| crystal | space group | system | method | remark | ⁹¹Zr anisotropic hyperfine coupling constant b (A∥ = a + 2b) [MHz] |
|---|---|---|---|---|---|
| monoclinic ZrO2 | #14 | N-N pair (N_O–N_O), charge -1, spin 1/2, on the O site with 4 Zr at a mean 2.21 Å and the O site with 4 Zr at a mean 2.21 Å, about Ci symmetry, nucleus: Zr with 6 O at 2.05 to 2.30 Å and 1 N at 2.18 Å, 2.18 Å from the atom with the most spin, mean of 2 alike | PBEsol on HSE06 geometries | this charge is never the stable one; the isotropic part lacks core polarization | -2.64 |